Computed values

According to DFT-PBE, the ordered Sn0.25Si0.75(010) surface [Fmm2] (H-passivated thin film, t = 14.4 Å) has a valence band maximum below the vacuum level of 4.38 eV.

At the PBE+D3(BJ) level, an ultrathin sheet of MoSeTe [P-3m1] (1-layer slab) shows an average nearest-neighbor distance ⟨dNN⟩ of 2.600 angstrom, a thickness t measured between outermost atomic centres of 3.499 angstrom and a lattice parameter a of 3.392 angstrom.

At the PW91 level, an ultrathin sheet of indium gallium sulfide In2GaS3 (remark: doubtful: it includes the strain energy of another functional's geometry) shows a mixing energy relative to isostructural InS and GaS sheets of 5.822 meV per atom.

According to HSE06@PBE, an ultrathin sheet of W2MoS3Se3 [Cm] (2 ML) (remark: doubtful) has a valence band maximum below the vacuum level of 5.54 eV.

At the HSE06@PBE level, an ultrathin sheet of Hf3S4Se2 [C2/m] (1-layer slab) shows a calculated electronic band gap of 1.66 eV.

According to DFT-PBE, the Mn_Ni defect (next to 1 Bi, 2 In, 6 Ni and 2 Sb) in nickel indium bismuth antimonide Ni6In2BiSb [Pmm2] (16.7% Mn-doped) has a near-Fermi-level density of states (DOS, window half-width ≈ 0.4 eV) of 0.689 states/eV per atom, a near-EF spin polarization of -15.46 %, a total magnetic moment per cell of 3.127 μB and a maximum local spin moment of 2.510 μB.

According to PET-OMat-S+D3(BJ) (machine-learned potential), an ultrathin sheet of ordered GaSe0.5S0.5 [R3m] (1-layer slab) has a ΔHf of -0.58 eV/atom.

At the r2SCAN+rVV10 level, the (001) surface plane of titanium niobium nitride Ti2NbN3 [I4/mmm] (thickness t = 19.2 Å) shows a near-Fermi-level density of states (DOS, window half-width ≈ 0.2 eV) of 0.439 states/eV per atom.